Calculated properties

1. 4H-silicon carbide, substitutional Au on the Si site, 4H polytype, hexagonal (h) Si site, neutral, 3 unpaired electrons, 1e20 defects/cm³: HSE06 (partly with r²SCAN force constants) + T-matrix and Boltzmann transport (remark: the same calculation in r2SCAN missed its lab check; leaves out scattering by the defect's spin or reorientation; from a small supercell, whose images affect the defect strongly) mean defect scattering rate of 2 THz phonons 9.7 ns⁻¹, mean defect scattering rate of 3 THz phonons 1200 ns⁻¹, mean defect scattering rate of 4 THz phonons 83 ns⁻¹, mean defect scattering rate of 6 THz phonons 41 ns⁻¹, mean defect scattering rate of 8 THz phonons 65 ns⁻¹, mean defect scattering rate of 12 THz phonons 99 ns⁻¹
2. indium gallium zinc oxide (R3m), substitutional Er on the Ga site, ordered model, neutral, 1e20 defects/cm³: HSE06 (partly with r²SCAN force constants) + T-matrix and Boltzmann transport (remark: the same calculation in r2SCAN missed its lab check; the real, disordered material conducts heat much less well) mean defect scattering rate of 0.5 THz phonons 0.014 ns⁻¹, mean defect scattering rate of 1 THz phonons 0.28 ns⁻¹, mean defect scattering rate of 1.5 THz phonons 2.3 ns⁻¹, mean defect scattering rate of 2 THz phonons 16 ns⁻¹, mean defect scattering rate of 3 THz phonons 54 ns⁻¹, mean defect scattering rate of 4 THz phonons 36 ns⁻¹
3. c-boron arsenide, boron monovacancy (V_B), charge -3, no free-carrier scattering, 1e20 defects/cm³: HSE06 (partly with r²SCAN force constants) + T-matrix and Boltzmann transport (remark: the same calculation in r2SCAN missed its lab check on dopants that give free carriers; from a small supercell, whose images affect the defect strongly; a lower structure may have been missed; this charge state may not be the stable one) mean defect scattering rate of 1.5 THz phonons 0.66 ns⁻¹, mean defect scattering rate of 2 THz phonons 2.3 ns⁻¹, mean defect scattering rate of 3 THz phonons 17 ns⁻¹, mean defect scattering rate of 4 THz phonons 120 ns⁻¹, mean defect scattering rate of 6 THz phonons 94 ns⁻¹, mean defect scattering rate of 8 THz phonons 76 ns⁻¹
4. β-gallium oxide (C2/m), oxygen monovacancy (V_O), threefold (two tetrahedral Ga neighbors) O site, neutral, 1e20 defects/cm³: HSE06 (partly with r²SCAN force constants) + T-matrix and Boltzmann transport (remark: the same calculation in r2SCAN missed its lab check; a lower structure may have been missed; this charge state may not be the stable one) mean defect scattering rate of 1.5 THz phonons 0.81 ns⁻¹, mean defect scattering rate of 2 THz phonons 3.2 ns⁻¹, mean defect scattering rate of 3 THz phonons 30 ns⁻¹, mean defect scattering rate of 4 THz phonons 43 ns⁻¹, mean defect scattering rate of 6 THz phonons 56 ns⁻¹